Calculated properties

formula; symmetry; case; functional; remark; static dielectric constant; measured
cubic NaBr; #216; -; DFT-PBEsol; -; 4; NaBr (NaCl type, Fm-3m): static permittivity 6.4 (infrared reflectivity oscillator fit)
tetragonal LaCuOS; #129; +3% uniaxial deformation along [110]; DFT-PBEsol; -; 22; -
Mg2HgS2Se; Cm; -; DFT (LDA); -; 10; -
rhombohedral NaAsF₆; #148; -; DFT-PBE; -; 4; -
KF; Fm-3m; -2% uniaxial strain along [001]; DFT-PBEsol; -; 6; unstrained KF (Fm-3m): static permittivity 5.46
zinc-blende ZnS; -; under 3 GPa; DFT-PBE; -; 9; ZnS (cubic, F-43m) at ambient pressure: static permittivity 8 (298 K)
ScAlN2; P3m1; at 20 GPa; DFT-PBEsol; -; 31; -
rhombohedral ZnSiN₂; #160; -; DFT-PBEsol; doubtful; 11; -
tetragonal HfZrO₄; #119; -; r2SCAN+D3(BJ)-ATM; -; 14; Hf0.5Zr0.5O2 (alloy, Pca21): static permittivity 33.66 (at 100 kHz, 12 nm ALD ferroelectric film between TiN electrodes, annealed at 500 °C, from butterfly-shaped voltage sweep, capacitance-voltage)
wurtzite BeTe; -; -; DFT-PBEsol; -; 8; -
rutile MgF2; P42/mnm; -3.6% biaxial strain in the (001) plane; r2SCAN+D3(BJ); -; 5; unstrained MgF2 (P42/mnm): static permittivity 5.5
monoclinic YScSi₂O₇; #5; under biaxial strain of +3.6% in the (001) plane, other dimensions fixed; DFT-r2SCAN; -; 12; -